{"formula": "SrAlGeH", "sg": "P3m1, trigonal", "case": "(11-20) slab", "xc": "r2SCAN", "ionization potential [eV]": 4.1}
{"formula": "TlO(OH)", "sg": "Cmc21", "case": "(010) surface", "xc": "r2SCAN+rVV10", "ionization potential [eV]": 6.3}
{"formula": "ordered LiMg0.25Zn0.75N", "sg": "P-43m, cubic", "case": "(110) slab", "xc": "r2SCAN", "ionization potential [eV]": 4.0}
{"formula": "Ca9Si4O16(O2)", "sg": "P2_1/c, monoclinic", "case": "(100) slab", "xc": "r2SCAN", "ionization potential [eV]": 3.6}
{"formula": "YOCl", "sg": "Pmmn, orthorhombic", "case": "(001) slab", "xc": "r2SCAN", "ionization potential [eV]": 8.6}
{"formula": "AgCuZnSiS4", "sg": "Pc, monoclinic", "case": "(010) slab", "xc": "r2SCAN", "ionization potential [eV]": 5.6}
{"formula": "SrZr(PO4)2", "sg": "P-1, triclinic", "case": "(001) slab", "xc": "r2SCAN", "ionization potential [eV]": 7.9}
{"formula": "LuAlO3", "sg": "P6_3cm, hexagonal", "case": "(11-20) slab", "xc": "r2SCAN", "ionization potential [eV]": 5.9}
{"formula": "MgWN2", "sg": "P63/mmc", "case": "(0001) surface", "xc": "r2SCAN", "ionization potential [eV]": 3.7}
{"formula": "double perovskite Ca2GaTaO6", "case": "(010) slab", "xc": "r2SCAN", "ionization potential [eV]": 7.0}
{"formula": "AcSCl", "sg": "F-43m, cubic", "case": "(110) slab", "xc": "r2SCAN+rVV10", "ionization potential [eV]": 5.3}
{"formula": "Li4Ca3Si2N6", "sg": "C2/m", "case": "(010) surface", "xc": "r2SCAN", "ionization potential [eV]": 2.9}